Simulation summary

Pd₂InAs (P2₁/c), (110) face | r2SCAN meta-GGA | surface energy γ 0.95 J/m2